Simulation summary

With r²SCAN ΔSCF on r²SCAN+rVV10 geometries, we obtain for a surface Zr atom (bonded to 6 O, and to C of the adsorbate; 1.3 Å below the adsorbate-free surface's top heavy atom; one of 3 alike) beside intact adsorbed MgCp2 on clean m-ZrO2(-111) (adsorbed at an areal density of 0.75/nm²) (remark: its lab check passed, but had no case like this; partly dissociated, with a bond stretched by over 18%; its calibration, in a metal, may not carry over; less sure for a transition metal in a compound) a Zr 3d5/2 BE (vs. E_vac of the adsorbate-free surface, one-point calibration to experiment) of 186.73 eV.